Calculated properties

Formula	Case	Theory	Remark	E_removal (easiest site found, any ligands from the surface) [eV]
4H-SiC(0001), with one H on each top Si atom, after replacing 6.1 H per nm² by I	removal of one surface atom as CI4(g), 0.98 nm² cell	HSE06//r2SCAN+rVV10	not checked against measurements; an upper bound; on the hexagonally stacked one of this polytype's two terraces	11.49
initially bare Rh(100), after adsorbing 10.5 Br per nm²	removal of one surface atom as RhBr3(g), 1.15 nm² cell	RPBE//r2SCAN+rVV10	not checked against measurements; a rebuilt layer, which a real surface needn't reach; an upper bound; r2SCAN+rVV10's magnetism here may be an artefact	1.36
GaN(0001) (initially 0.75 ML NH₂ + 0.25 ML NH₃ filling the Ga top sites) with 2.9 Cl atoms per nm² in place of NH₂	removal of one surface atom as GaCl3(g), surface unit cell of 1.05 nm²	RPBE//r2SCAN+rVV10	not checked against measurements; an upper bound; the polar slab has an unscreened field	4.60
restructured low-cristobalite SiO₂(101) carrying NH₂, after uptake of 1.2 HCl nm⁻²	removal of one surface atom as H2O(g), surface unit cell of 1.63 nm²	rev-vdW-DF2//r2SCAN+rVV10	not checked against measurements; an upper bound; the surface is metastable, as it has a lower form	3.88
initially bare hexagonal La2O3(0001), after replacing 7.5 O per nm² by 2 Cl each	removal of one surface atom as LaCl3(g), 1.20 nm² cell	HSE06//r2SCAN+rVV10	not checked against measurements; a rebuilt layer, which a real surface needn't reach; an upper bound	4.21
initially bare ZrN(100), after adsorbing 9.5 F per nm²	removal of one surface atom as ZrF(g), 0.84 nm² cell	r2SCAN+rVV10	not checked against measurements; a rebuilt layer, which a real surface needn't reach; an upper bound; its electronic state is in doubt	7.95
initially bare Pd(111), after adsorbing 15.3 Cl per nm²	removal of one surface atom as Pd(g), 0.79 nm² cell	RPBE//r2SCAN+rVV10	not checked against measurements; a rebuilt layer, which a real surface needn't reach; an upper bound; its electronic state is in doubt; r2SCAN+rVV10's magnetism here may be an artefact	3.00
initially bare diamond(100), with symmetric dimers (2×1), after adsorbing 15.8 HF per nm²	removal of one surface atom as CF2(g), surface unit cell of 1.01 nm²	HSE06//r2SCAN+rVV10	not checked against measurements; an upper bound; r2SCAN+rVV10's magnetism here may be an artefact	6.04
rearranged form of bare β-Si3N4(0001), after adsorbing 6.0 HF per nm²	removal of one surface atom as NH3(g), 1.50 nm² cell	HSE06//r2SCAN+rVV10	not checked against measurements; a rebuilt layer, which a real surface needn't reach; an upper bound	5.73
initially bare tetragonal SrTiO3(001), SrO-ended, after adsorbing 5.0 HF per nm²	removal of one surface atom as SrF2(g), 1.21 nm² cell	r2SCAN+rVV10	not checked against measurements; a rebuilt layer, which a real surface needn't reach; an upper bound	4.39
F adsorbed on clean GaAs(110), coverage 17.7 nm⁻²	removal of one surface atom as GaF3(g), surface unit cell of 1.35 nm²	HSE06//r2SCAN+rVV10	not checked against measurements; a rebuilt layer, which a real surface needn't reach; an upper bound	2.51
bare Cu(100) following fluorine adsorption, 15.8 × 10¹⁴ cm⁻² F added	removal of one surface atom as CuF(g), surface unit cell of 1.01 nm²	RPBE//r2SCAN+rVV10	not checked against measurements; a rebuilt layer, which a real surface needn't reach; an upper bound	1.70
S-covered Ge(100) at 3.1 S atoms/nm², starting from the clean p(2×2) buckled-dimer surface	removal of one surface atom as GeS(g), surface unit cell of 1.28 nm²	HSE06//r2SCAN+rVV10	not checked against measurements; a rebuilt layer, which a real surface needn't reach; an upper bound	2.65
surface-hydroxylated (111)-oriented MgO with 13.1 OH/nm² in bridging positions, modified by adsorption of 4.4 HCl/nm²	removal of one surface atom as H2O(g), surface unit cell of 0.92 nm²	r2SCAN+rVV10	not checked against measurements; a rebuilt layer, which a real surface needn't reach; an upper bound	0.92
reconstructed C54 TiSi₂(001) slab with 3.8 F per nm² adsorbed	removal of one surface atom as TiF(g), surface unit cell of 1.57 nm²	r2SCAN+rVV10	not checked against measurements; a rebuilt layer, which a real surface needn't reach; an upper bound	5.75
initially bare Ru(10-10), after adsorbing 4.4 N per nm²	removal of one surface atom as Ru(g), 0.92 nm² cell	RPBE//r2SCAN+rVV10	not checked against measurements; an upper bound; r2SCAN+rVV10's magnetism here may be an artefact	6.84
fluorinated cubic bixbyite Y₂O₃(111) (initial bridging F density 3.1 nm⁻²) at an adsorbed HF coverage of 2.1 nm⁻²	removal of one surface atom as H2O(g), surface unit cell of 1.94 nm²	r2SCAN+rVV10	not checked against measurements; an upper bound	1.79
Br adsorbed on clean InP(110), coverage 16.3 nm⁻²	removal of one surface atom as PBr3(g), surface unit cell of 1.47 nm²	RPBE//r2SCAN+rVV10	not checked against measurements; a lower structure may exist; a rebuilt layer, which a real surface needn't reach; an upper bound	-1.90
initially bare Si(111), with adatoms and rest atoms (2×2), after adsorbing 0.7 HCl per nm²	removal of one surface atom as SiCl(g), 1.53 nm² cell	HSE06//r2SCAN+rVV10	not checked against measurements; a rebuilt layer, which a real surface needn't reach; an upper bound	6.21
bare Au(111) following chlorine adsorption, 20.6 × 10¹⁴ cm⁻² Cl added	removal of one surface atom as AuCl3(g), surface unit cell of 0.87 nm²	RPBE//r2SCAN+rVV10	not checked against measurements; a lower structure may exist; a rebuilt layer, which a real surface needn't reach; an upper bound	-0.95
initially clean NbN(100) with 10.3 nm⁻² N exchanged for O	removal of one surface atom as NbO2(g), surface unit cell of 0.78 nm²	r2SCAN+rVV10	not checked against measurements; a rebuilt layer, which a real surface needn't reach; an upper bound	6.59
initially bare Si-Co-Si-trilayer-terminated CoSi₂(111) after adsorption of 0.9 O per nm²	removal of one surface atom as SiO(g), surface unit cell of 1.10 nm²	r2SCAN+rVV10	not checked against measurements; an upper bound	3.61
hydroxylated α-Al2O3(1-102), with 4.1 terminal OH and 4.1 bridging OH per nm², after replacing 8.2 OH per nm² by F	removal of one surface atom as AlF3(g), 1.22 nm² cell	RPBE//r2SCAN+rVV10	not checked against measurements; a rebuilt layer, which a real surface needn't reach; an upper bound; the starting surface has a lower form	3.70